DFT results

compound & space group & case & functional & remark & result \\
\hline
WMoO4 & P-6m2, #187 & - & GGA-PBE & - & harmonic mean of the directional hole effective masses 0.503 mₑ \\
LaScO3 & P3m1, #156 & - & GGA-PBE & doubtful & harmonic mean of the directional hole effective masses 4.481 mₑ \\
InGa2AlS6 & Cm, #8 & - & GGA-PBEsol & doubtful & harmonic mean of the directional hole effective masses 0.978 mₑ \\
HfZr2TiO8 & C222, #21 & - & GGA-PBE & doubtful & harmonic mean of the directional hole effective masses 2.894 mₑ \\
PbSiC2 & R3m & -1% biaxial strain in the (0001) plane & GGA-PBE & - & harmonic mean of the directional hole effective masses 0.244 mₑ; strain energy per atom 3.017 meV per atom; avg. in-plane stress (+ = tension) -3.319 GPa \\
GeSi3O8 & P-4, #81 & (001) in-plane biaxial strain of +2.4% & GGA-PBEsol & doubtful & harmonic mean of the directional hole effective masses 4.118 mₑ \\
MgZn5O6 & P-3m1, #164 & uniaxially strained by -1% along [11-20] & GGA-PBE & - & harmonic mean of the directional hole effective masses 1.083 mₑ; strain energy per atom 0.654 meV per atom; uniaxial stress σ (positive in tension) -1.960 GPa \\
YScGa4N6 & Cm, #8 & - & rev-vdW-DF2 & doubtful & harmonic mean of the directional hole effective masses 1.481 mₑ \\
BaSrHfSnO6 & Pmmm & -1.6% uniaxial strain along [010] & GGA-PBE & doubtful & harmonic mean of the directional hole effective masses 1.197 mₑ \\
WMoS2Se2 & Pm & +2% biaxial strain in the (001) plane & PBE+D3(BJ) & - & harmonic mean of the directional hole effective masses 0.707 mₑ; strain energy per atom 11.47 meV per atom; avg. in-plane stress (+ = tension) 4.779 GPa \\
GeSi9 & Cm, #8 & uniaxially strained by -2% along [010] & GGA-PBEsol & doubtful: the gap is so narrow that the bands may be inverted & harmonic mean of the directional hole effective masses 0.210 mₑ \\
HfZr3O8 & Cm, #8 & - & GGA-PBEsol & doubtful & harmonic mean of the directional hole effective masses 3.668 mₑ \\